Simulation summary

transition-state theory on rev-vdW-DF2//r2SCAN+rVV10 gives (cyclopentadienyl)tris(dimethylamido)hafnium adsorbed on a full inhibitor layer of butylphosphonic acid (bound by BuPO3H2 + OH* → PC4H10O3* + H2O; 3.4 per nm²) on amorphous SiO2 with 4.1 OH per nm² (1.45 nm² cell, gas at 10 Pa) (remark: not checked against measurements; one patch of a glass that a learned potential made; the slab has a lower form; with estimated vibrations) a log10 of the equilibrium fractional coverage by the intact molecule, ignoring reactions (250 °C) of -10.0. PBEsol ΔSCF on r2SCAN+rVV10 geometries gives a C atom (in C6H18HfN3; bonded to 3 H and N; C-N 1.47 Å; one of 5 alike) of the adsorbed product of the step Hf(NMe2)4 → Hf(NMe2)3* + NMe2* on bare Mo(110) (coverage 0.89 per nm²) (remark: not checked against measurements; the product may have lower forms) a core-level C 1s binding-energy shift (relative to C bonded to 3 H and N in gaseous Hf(NMe2)4, after adding the adsorbate-free surface's work function) of -0.70 eV. r2SCAN with HSE06 band edges predicts that C on Al's site in alpha-AlF3 [R-3c] (with the pure elements as reservoirs) (remark: not checked against measurements) has a formation energy with Fermi level in mid gap of 13.81 eV and a most stable charge with Fermi level in mid gap of 1 e. HSE06 predicts that a Zn interstitial defect (Zn_i) in zinc-blende GeSi [F-43m] (remark: a lower state may be missing; this method missed its lab check on levels) has a zero phonon line (electron capture at charge +1) of 0.55 eV, a relaxation energy (electron capture at charge +1) of 0.04 eV, an emission peak if radiative (electron capture at charge +1) of 0.50 eV and an emission width at 300 K (electron capture at charge +1) of 0.11 eV. RPBE on r2SCAN+rVV10 geometries gives one Ni adatom on freestanding perfect 1H-WSe2 monolayer with the in-plane lattice expanded by 2% biaxially (remark: not checked against measurements) a barrier to pass through the sheet from where it lands of 1.08 eV. PBEsol on r2SCAN+rVV10 geometries gives an M-phase (P21/c) ZrO2 (110) film with 16 layers of metal ions and vacuum on both sides (pristine surface) (remark: not checked against measurements) a surface energy (mean of both faces) of 1.4 J/m2, an energy relative to the bulk monoclinic (P21/c) phase of 206.5 meV per cation and a magnitude of the difference between its faces' vacuum levels of 0.00 eV. scalar-relativistic Hartree-Fock gives an isolated pair of neutral Mg and Re atoms (lowest electronic state found, head-on collision, by centre-of-mass energy) (remark: not checked against measurements) a distance of closest approach (at 300 eV) of 0.772 Å, a distance of closest approach (at 1000 eV) of 0.544 Å and a distance of closest approach (at 3000 eV) of 0.3756 Å. PBEsol on r2SCAN geometries gives Zn substituting for B at the (111) coherent twin boundary in BN (boron nitride) [F-43m] (rotation-type twin, total supercell charge -1) (remark: not checked against measurements) a segregation energy (on the site nearest the fault plane, negative if bound, from the side of the polar fault on which the guest's energy is lower) of -0.142 eV. r2SCAN+rVV10 gives the reconstructed clean β-Ga2O3(010) surface after adsorption of 7.3 HBr molecules per nm² (1.37 nm² supercell) (remark: a rebuilt layer, which a real surface needn't reach) a mean Bader charge (added Br bonded to 1 Ga) of -0.53 e and a mean Br-Ga bond length (added Br bonded to 1 Ga) of 2.347 Å. RPBE on rescaled r2SCAN geometries gives a free-standing 3.05 nm thick (110) film of Ag [Fm-3m] (21 atomic layers, 300 K, current along [1-10]) (remark: not checked against measurements) a ballistic conductance per width (Fermi level shifted by -0.2 eV) of 33.5 G₀/nm, a ballistic conductance per width (Fermi level shifted by -0.1 eV) of 34.3 G₀/nm, a ballistic conductance per width (Fermi level shifted by +0.1 eV) of 34.4 G₀/nm and a ballistic conductance per width (Fermi level shifted by +0.2 eV) of 34.8 G₀/nm. HSE06 on r2SCAN geometries predicts that an O atom (bonded to 1 In, 1 Ga and 1 Zn; 2.63 Å from the defect) at interstitial H (charge -1; as H on metal; nearest metals Zn at 1.7 Å, Ga at 1.7 Å, Zn at 2.9 Å, Zn at 3.0 Å and In at 3.3 Å) in amorphous indium gallium zinc oxide with an atomic ratio of In:Ga:Zn = 1:1:2 (remark: such values missed their lab check; a learned potential made the glass; usually not the lowest form at this charge; includes a lasting rearrangement of the glass) has a quadrupole coupling C_Q of ¹⁷O of 4.84 MHz. transition-state theory on HSE06-D3(BJ)//r2SCAN+rVV10 predicts that the reaction Ru(EtCp)2 → Ru(EtCp)* + EtCp* (Ru(EtCp)2 = bis(ethylcyclopentadienyl)ruthenium) on Cu2O(100) with bridging OH at an areal density of 5.6/nm², standing in for copper's native oxide (lateral cell area 1.43 nm², under 10 Pa of gas) (remark: r2SCAN+rVV10 missed its lab check on sticking probabilities; the saddle may be that of another motion; with estimated vibrations) has a log10 of the rate constant of the reaction from the adsorbed state in s⁻¹ (250 °C) of -20.8.